Formula	System	Method	Remark	Result
bare Ru(0001)	HfCl4 adsorbed on a full inhibitor layer of imidazole (bound by imidazole → C3H3N2* + ½ H2; 4.4 per nm²), less one molecule per cell,, 1.57 nm² cell	rev-vdW-DF2//r²SCAN+rVV10	not checked against measurements	energy change on adsorption of the intact molecule (negative if bound) -2.33 eV
amorphous HfO2 with 6.7 OH/nm²	HfCl4 adsorbed on a full inhibitor layer of 1,3-dimethylimidazol-2-ylidene (bound by IMe + H* → C5H9N2*; 0.8 per nm²), 1.19 nm² surface unit cell	transition-state theory on r²SCAN+rVV10	not checked against measurements; one patch of a glass that a learned potential made; with estimated vibrations	Arrhenius Ea for molecular desorption at 250 °C 3.26 eV; log10 of the frequency factor for molecular desorption in s⁻¹ at 250 °C 18.2; decadic logarithm of the molecular desorption rate constant in s⁻¹ at 150 °C -20.7; decadic logarithm of the molecular desorption rate constant in s⁻¹ at 250 °C -13.3; decadic logarithm of the molecular desorption rate constant in s⁻¹ at 350 °C -8.2